{"compound": "diffusion of the pair of substitutional Cl and a vacancy on Rh sites along the Σ5 (310)[001] symmetric tilt grain boundary in CsCl-type RhAl", "method": "RPBE", "remark": "not checked against measurements", "segregation energy of the defect from the RhAl lattice interior (negative = trapped at the boundary) [eV]": -1.93}